Calculated properties

Compound  Symmetry  Case  Method  Remark  Result
sodium dititanate (Na2Ti2O5)  C2/m  -  PBEsol+DMFT  -  maximum long-time d-shell magnetic moment in the paramagnetic phase 0.000 μB; maximum instantaneous local moment of a d shell 1.209 μB
PtRhScZn  I-4m2  -  PBEsol+DMFT  -  maximum long-time d-shell magnetic moment in the paramagnetic phase 0.059 μB; maximum instantaneous local moment of a d shell 1.124 μB; QP mass enhancement 1.054
AgCaGe2Mn  F222  -  PBEsol+DMFT  -  maximum long-time d-shell magnetic moment in the paramagnetic phase 3.516 μB; maximum instantaneous local moment of a d shell 3.657 μB
CoIn4  Pm-3m  -  PBEsol+DMFT  -  maximum long-time d-shell magnetic moment in the paramagnetic phase 0.141 μB; maximum instantaneous local moment of a d shell 1.347 μB; QP mass enhancement 1.210
MoNTa  P4/nmm  -  PBEsol+DMFT  -  maximum long-time d-shell magnetic moment in the paramagnetic phase 0.084 μB; maximum instantaneous local moment of a d shell 1.709 μB; QP mass enhancement 1.051
AuLaMn2  R3m  -  PBEsol+DMFT  not the ground state  maximum long-time d-shell magnetic moment in the paramagnetic phase 3.780 μB; maximum instantaneous local moment of a d shell 3.866 μB
MoSi4V  C2/m  -  PBEsol+DMFT  -  maximum long-time d-shell magnetic moment in the paramagnetic phase 0.174 μB; maximum instantaneous local moment of a d shell 1.817 μB; QP mass enhancement 1.164
MgTiAuZn  F-43m  -  PBEsol+DMFT  -  maximum long-time d-shell magnetic moment in the paramagnetic phase 0.290 μB; maximum instantaneous local moment of a d shell 1.779 μB; QP mass enhancement 1.226
Al2NiPt  Fm-3m  using the NiCuAl2 cell parameters  PBEsol+DMFT  -  maximum long-time d-shell magnetic moment in the paramagnetic phase 0.056 μB; maximum instantaneous local moment of a d shell 0.919 μB; QP mass enhancement 1.108
stannite-type copper manganese tin selenide  -  -  PBEsol+DMFT  -  maximum long-time d-shell magnetic moment in the paramagnetic phase 4.478 μB; maximum instantaneous local moment of a d shell 4.523 μB
FePd  Fddd  -  PBEsol+DMFT  -  maximum long-time d-shell magnetic moment in the paramagnetic phase 2.768 μB; maximum instantaneous local moment of a d shell 2.907 μB
BaFeLa2  R3m  -  PBEsol+DMFT  -  maximum long-time d-shell magnetic moment in the paramagnetic phase 0.711 μB; maximum instantaneous local moment of a d shell 1.851 μB; QP mass enhancement 1.328
Hf3N4Nb  Pmmm  -  PBEsol+DMFT  -  maximum long-time d-shell magnetic moment in the paramagnetic phase 0.103 μB; maximum instantaneous local moment of a d shell 1.611 μB; QP mass enhancement 1.060
LuMn2Si2  I4/mmm  -  PBEsol+DMFT  -  maximum long-time d-shell magnetic moment in the paramagnetic phase 1.721 μB; maximum instantaneous local moment of a d shell 2.476 μB
GeRhV  F-43m  -  PBEsol+DMFT  -  maximum long-time d-shell magnetic moment in the paramagnetic phase 0.089 μB; maximum instantaneous local moment of a d shell 1.875 μB
S2Se2SnTi  P3m1  -  PBEsol+DMFT  -  maximum long-time d-shell magnetic moment in the paramagnetic phase 0.045 μB; maximum instantaneous local moment of a d shell 1.436 μB